DFT results

Crystal	Space group	Case	Functional	Mean atomic volume [Å3/atom]
BeCdSi₂As₄	I-4	-	PET-OMAD-S (machine-learned potential)	21
ScBi₃As₄O₁₆	P2	-	DFT-HSE06	13
ordered Ba₀.₂₅Sr₀.₇₅NiSi	I4mm	3 GPa	r2SCAN+SOC	21
CuSiSbS	R3m	-	PET-OMAD-S (machine-learned potential)	21
HfCo4Pt	F-43m	-	DFT-PBEsol	13
TiNiAgAl	F-43m	at 8 GPa	DFT-r2SCAN	14
Pb₆SeTe₅	C2/m	-	DFT-PBEsol	33
RbKO	R-3m	-	DFT-r2SCAN	24
InSi	Cmcm	-	optB86b-vdW	22
Sr₃Sc₂O₆	I4/mmm	+2.4% equibiaxial strain in (001)	SevenNet-l3i5 (machine-learned potential)	16
Al₃B₂As₅	Imm2	-1.5% equibiaxial strain in (100)	DFT-r2SCAN	19
RbHgBiF₆	P312	-	DFT-PBEsol	21